DFT results

Q: What does DFT-r2SCAN give for the (011) surface of YFe5B2 in Immm?
A: The vacuum work function is 2.8 eV.

Q: What does r²SCAN+rVV10 give for Ba₃Zn₂Sb₄(201̄) in C2/m?
A: The vacuum work function is 2.3 eV.